First-principles data

Calculations on amorphous titanium tantalum oxide (Ti0.88Ta0.12O2.06) with r2SCAN+rVV10 (remark: a learned potential made the glass; this method failed its lab check; its conductivities tend to be low) yield a diffuson thermal conductivity (Allen-Feldman) at 300 K of 1.08 W/m·K and a thermal diffusivity coefficient at 300 K of 0.414 mm²/s.

With r2SCAN+rVV10, we obtain for a-Ge-As-Se (31 at.% As and 31 at.% Se, balance Ge) (remark: a learned potential made the glass; this method failed its lab check; its conductivities tend to be low) a diffuson thermal conductivity (Allen-Feldman) at 300 K of 0.206 W/m·K and a thermal diffusivity coefficient at 300 K of 0.137 mm²/s.

With r2SCAN+rVV10, we obtain for a-Te-Sb (42 at.% Sb, balance Te) (remark: a learned potential made the glass; this method failed its lab check; its conductivities tend to be low) a diffuson thermal conductivity (Allen-Feldman) at 300 K of 0.164 W/m·K and a thermal diffusivity coefficient at 300 K of 0.144 mm²/s.

Calculations on a-Si2C3 (2.815 g/cc) with r2SCAN+rVV10 (remark: a learned potential made the glass; this method failed its lab check; its conductivities tend to be low) yield a diffuson thermal conductivity (Allen-Feldman) at 300 K of 1.36 W/m·K and a thermal diffusivity coefficient at 300 K of 0.636 mm²/s.

Calculations on amorphous zinc tin gallium oxide (Sn/(Zn+Sn+Ga) = 0.37, Ga/(Zn+Sn+Ga) = 0.16) with r2SCAN+rVV10 (remark: a learned potential made the glass; this method failed its lab check; its conductivities tend to be low) yield a diffuson thermal conductivity (Allen-Feldman) at 300 K of 0.822 W/m·K and a thermal diffusivity coefficient at 300 K of 0.313 mm²/s.

Calculations on amorphous silicon aluminum sodium oxide (Si0.77Al0.15Na0.08O1.805) with r2SCAN+rVV10 (remark: a learned potential made the glass; the cells have voids; this method failed its lab check; its conductivities tend to be low) yield a diffuson thermal conductivity (Allen-Feldman) at 300 K of 0.871 W/m·K and a thermal diffusivity coefficient at 300 K of 0.502 mm²/s.

Calculations on an amorphous solid of 22.0% Ga, 24.0% Sn, 54.0% Te by atoms with r2SCAN+rVV10 (remark: a learned potential made the glass; this method failed its lab check; its conductivities tend to be low) yield a diffuson thermal conductivity (Allen-Feldman) at 300 K of 0.161 W/m·K and a thermal diffusivity coefficient at 300 K of 0.132 mm²/s.

With r2SCAN+rVV10, we obtain for amorphous Al45La32Hf23 oxide (remark: a learned potential made the glass; this method failed its lab check; its conductivities tend to be low) a diffuson thermal conductivity (Allen-Feldman) at 300 K of 0.763 W/m·K and a thermal diffusivity coefficient at 300 K of 0.341 mm²/s.

Calculations on glassy Zr21.6Hf10La5.6O45.2N17.6 with r2SCAN+rVV10 (remark: a learned potential made the glass; this method failed its lab check; its conductivities tend to be low) yield a diffuson thermal conductivity (Allen-Feldman) at 300 K of 0.851 W/m·K and a thermal diffusivity coefficient at 300 K of 0.357 mm²/s.

With r2SCAN+rVV10, we obtain for a-SiC0.72N0.28 (2.302 g/cc) (remark: a learned potential made the glass; this method failed its lab check; its conductivities tend to be low) a diffuson thermal conductivity (Allen-Feldman) at 300 K of 0.959 W/m·K and a thermal diffusivity coefficient at 300 K of 0.546 mm²/s.

Calculations on amorphous Hf50Lu38Al12 oxynitride with 50% N with r2SCAN+rVV10 (remark: a learned potential made the glass; this method failed its lab check; its conductivities tend to be low) yield a diffuson thermal conductivity (Allen-Feldman) at 300 K of 0.707 W/m·K and a thermal diffusivity coefficient at 300 K of 0.303 mm²/s.

Calculations on amorphous aluminum silicon hafnium strontium oxide (Si/(Al+Si+Hf+Sr) = 0.13, Hf/(Al+Si+Hf+Sr) = 0.12, Sr/(Al+Si+Hf+Sr) = 0.1) with r2SCAN+rVV10 (remark: a learned potential made the glass; this method failed its lab check; its conductivities tend to be low) yield a diffuson thermal conductivity (Allen-Feldman) at 300 K of 0.957 W/m·K and a thermal diffusivity coefficient at 300 K of 0.425 mm²/s.

Calculations on amorphous aluminum strontium titanium oxide (Sr/(Al+Sr+Ti) = 0.25, Ti/(Al+Sr+Ti) = 0.14) with r2SCAN+rVV10 (remark: a learned potential made the glass; this method failed its lab check; its conductivities tend to be low) yield a diffuson thermal conductivity (Allen-Feldman) at 300 K of 0.937 W/m·K and a thermal diffusivity coefficient at 300 K of 0.424 mm²/s.

Calculations on a-IGTO (Sn:In:Ga = 72:23:5) with r2SCAN+rVV10 (remark: a learned potential made the glass; this method failed its lab check; its conductivities tend to be low) yield a diffuson thermal conductivity (Allen-Feldman) at 300 K of 0.786 W/m·K and a thermal diffusivity coefficient at 300 K of 0.321 mm²/s.

Calculations on amorphous B45C37H18 at 2.397 g/cm³ with r2SCAN+rVV10 (remark: a learned potential made the glass; the glass is under strong stress; this method failed its lab check; its conductivities tend to be low) yield a diffuson thermal conductivity (Allen-Feldman) at 300 K of 1.62 W/m·K and a thermal diffusivity coefficient at 300 K of 0.667 mm²/s.

With r2SCAN+rVV10, we obtain for a-Se-Ge-S (38 at.% Ge and 8 at.% S, balance Se) (remark: a learned potential made the glass; this method failed its lab check; its conductivities tend to be low) a diffuson thermal conductivity (Allen-Feldman) at 300 K of 0.178 W/m·K and a thermal diffusivity coefficient at 300 K of 0.131 mm²/s.